Simulation summary

Compound  Space group  Theory  Result
Au3Rb2CsSb2  R-3m  DFT (r2SCAN)  elastic constant C33 40.88 GPa; elastic constant C44 10.87 GPa; νH 0.301; longitudinal wave velocity of the polycrystalline aggregate 2.115 km s⁻¹; transverse sound velocity vt of the polycrystalline aggregate 1.128 km s⁻¹; θD from elastic constants 115.1 K
CaZnGe2N4  I-4  DFT (PBEsol)  elastic constant C33 125.3 GPa; elastic constant C44 102.0 GPa; highest zone-center phonon frequency of the computed cell 752.0 1/cm; νH 0.324; longitudinal wave velocity of the polycrystalline aggregate 6.414 km s⁻¹; transverse sound velocity vt of the polycrystalline aggregate 3.275 km s⁻¹
AlPdMg2  P63/mmc  DFT (PBEsol)  elastic constant C33 112.8 GPa; elastic constant C44 47.73 GPa; νH 0.271; longitudinal wave velocity of the polycrystalline aggregate 5.729 km s⁻¹; transverse sound velocity vt of the polycrystalline aggregate 3.211 km s⁻¹; θD from elastic constants 407.3 K
Nb4InC2Bi  P-6m2  DFT (PBEsol)  elastic constant C33 230.6 GPa; elastic constant C44 77.37 GPa; νH 0.310; longitudinal wave velocity of the polycrystalline aggregate 5.295 km s⁻¹; transverse sound velocity vt of the polycrystalline aggregate 2.780 km s⁻¹; θD from elastic constants 367.9 K
La2Cu2Ga  P4/mbm  DFT (PBEsol)  elastic constant C33 95.99 GPa; elastic constant C44 32.52 GPa; νH 0.359; longitudinal wave velocity of the polycrystalline aggregate 3.595 km s⁻¹; transverse sound velocity vt of the polycrystalline aggregate 1.685 km s⁻¹; θD from elastic constants 201.7 K
Al2Co3Mg  P4/mmm  DFT (PBEsol)  elastic constant C33 244.3 GPa; elastic constant C44 126.8 GPa; νH 0.218; longitudinal wave velocity of the polycrystalline aggregate 7.045 km s⁻¹; transverse sound velocity vt of the polycrystalline aggregate 4.229 km s⁻¹; θD from elastic constants 610.3 K
InLaMg2Si  I4mm  DFT (PBEsol)  elastic constant C33 83.11 GPa; elastic constant C44 36.84 GPa; νH 0.281; longitudinal wave velocity of the polycrystalline aggregate 4.636 km s⁻¹; transverse sound velocity vt of the polycrystalline aggregate 2.557 km s⁻¹; θD from elastic constants 296.8 K
YCu4P2  P42/mnm  DFT (PBEsol)  elastic constant C33 246.8 GPa; elastic constant C44 69.66 GPa; νH 0.295; longitudinal wave velocity of the polycrystalline aggregate 5.722 km s⁻¹; transverse sound velocity vt of the polycrystalline aggregate 3.085 km s⁻¹; θD from elastic constants 428.8 K
SrLaCu2Sb2  P-3m1  DFT (PBEsol)  elastic constant C33 82.24 GPa; elastic constant C44 38.57 GPa; νH 0.248; longitudinal wave velocity of the polycrystalline aggregate 4.190 km s⁻¹; transverse sound velocity vt of the polycrystalline aggregate 2.424 km s⁻¹; θD from elastic constants 275.6 K
Ti6C2N  P42/mnm  DFT (PBEsol)  elastic constant C33 409.0 GPa; elastic constant C44 113.5 GPa; νH 0.253; longitudinal wave velocity of the polycrystalline aggregate 8.748 km s⁻¹; transverse sound velocity vt of the polycrystalline aggregate 5.030 km s⁻¹; θD from elastic constants 715.4 K
InY4Se2S  I4/mmm  DFT (PBEsol)  elastic constant C33 201.2 GPa; elastic constant C44 26.66 GPa; highest zone-center phonon frequency of the computed cell 282.5 1/cm; ΔH_mix relative to Y4InSe3 (I4/mmm) and Y4InS3 (I4/mmm) 1.407 meV per atom; νH 0.265; longitudinal wave velocity of the polycrystalline aggregate 4.837 km s⁻¹
Au2Pd3Ca  P6/mmm  DFT (PBEsol)  elastic constant C33 278.8 GPa; elastic constant C44 47.02 GPa; νH 0.322